At the HSE06 on r²SCAN geometries level, interstitial Co at the perfect 60° dislocation in elemental silicon in Fd-3m (Burgers vector 1/2⟨110⟩, line along ⟨110⟩, glide plane (111), core structure: glide set, with a 5/7 ring and its core atoms paired along the line, one defect per 15.4 Å of line) (remark: not checked against measurements) shows a most stable charge state (at the core, Fermi level at mid-gap) of 1 e, a most stable charge state (in the bulk, Fermi level at mid-gap) of 1 e and a transition level above the bulk valence band (+1/0, in the bulk) of 1.13 eV.
According to r2SCAN, Zn_i in amorphous ZrSiO4 (Fermi energy at midgap) (remark: not checked against measurements; a learned potential made the glass) has a most stable charge state of 2 e.
According to r2SCAN, a-SiOₓ with x = 1.5 and one extra Ge atom (Fermi energy at midgap) (remark: not checked against measurements; the glass is a bond-switching model; no lower charge was tried) has a most stable charge state of 0.00 e.
At the r2SCAN level, an extra Ti atom in fluorosilicate glass (SiOF) with 7% F (Fermi energy at midgap) (remark: not checked against measurements; the glass is a bond-switching model) shows a most stable charge state of 1 e.
At the HSE06 on r²SCAN geometries level, interstitial Mg at the threading mixed (a+c) dislocation in aluminium nitride in P6_3mc (1/3⟨11-23⟩(1-100) slip system, dislocation line along [0001], lowest-energy core configuration found, 1 defect per 10.0 Å of dislocation length) (remark: not checked against measurements) shows a most stable charge state (at the core, Fermi level at mid-gap) of 0.00 e, a most stable charge state (in the bulk, Fermi level at mid-gap) of 2 e, a transition level above the bulk valence band (+2/+1, at the core) of 1.89 eV, a transition level above the bulk valence band (+1/0, at the core) of 1.98 eV, a transition level above the bulk valence band (0/-2, at the core) of 3.61 eV and a transition level above the bulk valence band (+2/0, in the bulk) of 4.67 eV.
According to r2SCAN, interstitial Fe in organosilicate glass (SiCOH) with a CH3/Si ratio of 2/3 (Fermi energy at midgap) (remark: not checked against measurements; the glass is a bond-switching model; a higher charge may be more stable) has a most stable charge state of 1 e.
According to r²SCAN+rVV10 on r²SCAN geometries, a single Bi atom inserted into an amorphous SiN:H network with 20 at.% H (Fermi energy at midgap) (remark: not checked against measurements; the glass is a bond-switching model; no lower charge was tried) has a most stable charge state of 0.00 e.
According to HSE06 on r²SCAN geometries, Y_i in amorphous TiO2 (Fermi energy at midgap) (remark: not checked against measurements; a learned potential made the glass) has a most stable charge state of 3 e.
According to DD-PBE0 on r²SCAN geometries, an extra Mo atom in amorphous Ga2O3 (Fermi level at mid-gap) (remark: not checked against measurements; a learned potential made the glass; a higher charge may be more stable; charge or spin leaves the guest in some cells; an electronic state is unsure; this method may prefer other sites) has a most stable charge state of 5 e.
At the HSE06 on r²SCAN geometries level, the P vacancy at the P core of the 30° Shockley partial in InP in F-43m (Burgers vector 1/6⟨112⟩, line along ⟨110⟩, glide plane (111), core structure: glide set, with its core atoms paired along the line, one defect per 16.7 Å of line) (remark: not checked against measurements) shows a most stable charge state (at the core, Fermi level at mid-gap) of -1 e, a most stable charge state (in the bulk, Fermi level at mid-gap) of 1 e, a transition level above the bulk valence band (+3/+1, in the bulk) of 0.28 eV and a transition level above the bulk valence band (+1/-1, in the bulk) of 1.07 eV.
According to r2SCAN, one extra Ni atom in porous carbon-doped silicon oxide (SiCOH) with two methyl groups for each three Si (Fermi energy at midgap) (remark: not checked against measurements; the glass is a bond-switching model; a higher charge may be more stable) has a most stable charge state of 1 e.
At the DD-PBE0 on r²SCAN geometries level, Ir_i in amorphous WO3 (Fermi energy at midgap) (remark: not checked against measurements; a learned potential made the glass) shows a most stable charge state of 3 e.
At the HSE06 on r²SCAN geometries level, an extra Ge atom in amorphous ZrO2 (Fermi level at mid-gap) (remark: not checked against measurements; a learned potential made the glass) shows a most stable charge state of 4 e.
According to HSE06 on r²SCAN geometries, Ge on Sb's site at the Sb core of the 90° Shockley partial in GaSb in F-43m (Burgers vector 1/6⟨112⟩, line along ⟨110⟩, glide plane (111), core structure: glide set, with the double-period reconstruction, one defect per 17.3 Å of line) (remark: not checked against measurements; an electronic state is unsure) has a most stable charge state (at the core, Fermi level at mid-gap) of -1 e and a most stable charge state (in the bulk, Fermi level at mid-gap) of -1 e.
At the HSE06 on r²SCAN geometries level, Pb on Ge's site at the perfect screw dislocation in germanium in Fd-3m (Burgers vector 1/2⟨110⟩, line along ⟨110⟩, core structure: glide set, reconstructed with a double period, one defect per 16.1 Å of line) (remark: not checked against measurements; an electronic state is unsure) shows a most stable charge state (at the core, Fermi level 48% of the way up the gap) of 0.00 e and a most stable charge state (in the bulk, Fermi level 48% of the way up the gap) of 0.00 e.
At the HSE06 on r²SCAN geometries level, interstitial H at the Si core of the 90° Shockley partial in carborundum in F-43m (Burgers vector 1/6⟨112⟩, line along ⟨110⟩, glide plane (111), core structure: glide set, with the double-period reconstruction, one defect per 12.3 Å of line) (remark: not checked against measurements) shows a most stable charge state (at the core, Fermi level at mid-gap) of 1 e, a most stable charge state (in the bulk, Fermi level at mid-gap) of 1 e, a transition level above the bulk valence band (+1/-1, at the core) of 2.06 eV and a transition level above the bulk valence band (+1/-1, in the bulk) of 1.75 eV.
At the HSE06 on r²SCAN geometries level, Na on Zn's site at the perfect screw dislocation in zinc telluride in F-43m (1/2⟨110⟩ Burgers vector, ⟨110⟩ line direction, most stable core configuration found, defect spacing 17.3 Å along the line) (remark: not checked against measurements) shows a most stable charge state (at the core, Fermi level at mid-gap) of -1 e, a most stable charge state (in the bulk, Fermi level at mid-gap) of -1 e and a transition level above the bulk valence band (+1/-1, at the core) of 0.56 eV.
At the r²SCAN+rVV10 on r²SCAN geometries level, an extra Ir atom in amorphous GeSe2 (Fermi level at mid-gap) (remark: not checked against measurements; a learned potential made the glass; the guest binds to a flaw of the glass in some cells) shows a most stable charge state of 0.00 e.
At the HSE06 on r²SCAN geometries level, P on As's site at the As core of the 90° Shockley partial in gallium monoarsenide in F-43m (Burgers vector 1/6⟨112⟩, line along ⟨110⟩, glide plane (111), core structure: glide set, with the double-period reconstruction, one defect per 16.0 Å of line) (remark: not checked against measurements) shows a most stable charge state (at the core, Fermi level at mid-gap) of 0.00 e, a most stable charge state (in the bulk, Fermi level at mid-gap) of 0.00 e and a transition level above the bulk valence band (0/-3, at the core) of 0.96 eV.
According to HSE06 on r²SCAN geometries, Na on Zn's site at the Zn core of the 30° Shockley partial in zinc monoselenide in F-43m (Burgers vector 1/6⟨112⟩, line along ⟨110⟩, glide plane (111), core structure: glide set, unreconstructed, one defect per 16.0 Å of line) (remark: not checked against measurements) has a most stable charge state (at the core, Fermi level at mid-gap) of -1 e and a most stable charge state (in the bulk, Fermi level at mid-gap) of -1 e.
According to DD-PBE0 on r²SCAN geometries, Zn_i in amorphous GeO2 (Fermi energy at midgap) (remark: not checked against measurements; a learned potential made the glass) has a most stable charge state of 2 e.
At the r2SCAN level, an interstitial Ag atom in borosilicate glass with a B:Si ratio of 4:15 (Fermi energy at midgap) (remark: not checked against measurements; the glass is a bond-switching model) shows a most stable charge state of 1 e.
According to r2SCAN, W_i in amorphous Si4O5N2 (Fermi energy at midgap) (remark: not checked against measurements; a learned potential made the glass; no lower charge was tried) has a most stable charge state of 0.00 e.
At the PBEsol on r²SCAN geometries level, Ir_i in amorphous La2Si2O7 (Fermi energy at midgap) (remark: not checked against measurements; a learned potential made the glass) shows a most stable charge state of 1 e.
According to r²SCAN+rVV10 on r²SCAN geometries, Zn_i in amorphous Y2O3 (Fermi energy at midgap) (remark: not checked against measurements; a learned potential made the glass) has a most stable charge state of 2 e.